{"compound": "wurtzite CdSe (P63mc) with an I-for-Se substitution level of 2.78%, 4.9×10²⁰ per cm³", "system": "periodic array of neutral dopants, at the undoped r2SCAN+rVV10 lattice, site symmetry 3m", "method": "DFT (r2SCAN)", "remark": "not checked against measurements", "mean NN distance d_NN of I [Å]": 2.997, "minimum nearest-neighbor bond length d_min of I [Å]": 2.992, "largest first-shell I–neighbor separation [Å]": 3.010, "displacement of the I atom from its ideal lattice site [Å]": 0.01, "mean radius R_1 of the replaced atom's first coordination shell in the dopant-free host [Å]": 2.642}